{"formula": "CaIr₂P₂", "sg": "P3₂21", "xc": "r²SCAN+rVV10", "net magnetic moment μ [μ_B/atom]": 0.0}